When the aqueous cleavage of the Si-H bond of SiH-H on an edge of a ten-atom cage cut from silicon and capped with H, as on a (100) face (a cluster model of silicon) by HF (3 further explicit waters, etchant at 1 mol/L, associative path) is calculated with ωB97M-V/C-PCM//B3LYP-D4 (remark: this method missed its lab check; in ωB97M-V/SMD it lies below a neighboring minimum, so is no barrier from that side), the first transition-state Gibbs energy referenced to infinitely separated reactants (silicon–fluorine bond formation and 2 hydrogen transfers, 25 °C) is 91.0 kJ mol⁻¹. When Si–Ge bond oxidation in Si(OH)<sub>3</sub>-GeH<sub>3</sub> (SiGe cluster model) by aqueous H<sub>2</sub>O<sub>2</sub> (3 further explicit waters, etchant at 1 mol/L, multistep oxidation) is calculated with PBE0-D3(BJ)/SMD//B3LYP-D4 (remark: this method missed its lab check; in ωB97M-V/SMD it lies below a neighboring minimum, so is no barrier from that side), the Gibbs energy of activation for TS1 measured from the separated reactants (Si-O formation and H transfer, 25 °C) is 67.0 kJ mol⁻¹. We ran PBE0-D3(BJ)/SMD//B3LYP-D4 on the aqueous cleavage of the Ge-H bond of GeH(GeH3)2-H (a cluster model of germanium) by OH⁻ (3 further explicit waters, etchant at 1 mol/L, direct path with no adduct) (remark: this method missed its lab check; no saddle was found, so a constrained structure stands in for it) and found that its Gibbs free energy of the first transition state (Ge-O bond formation and Ge-H bond cleavage) relative to the separated reactants at 25 °C is 125.1 kJ mol⁻¹. When Si–Br bond scission via acid hydrolysis with H<sub>3</sub>O⁺(aq) in the post-halogen-etch silicon model cluster SiH(SiH<sub>3</sub>)<sub>2</sub>–Br (3 further explicit waters, etchant at 1 mol/L, associative path) is calculated with LC-ωPBE-D3(BJ)/SMD//B3LYP-D4 (remark: this method missed its lab check; no saddle was found, so a constrained structure stands in for it; probably too high, as the hydronium must stay beside the bond), the first transition-state free energy referenced to the reactants at infinite separation (silicon–oxygen bond formation, 25 °C) is 56.2 kJ mol⁻¹.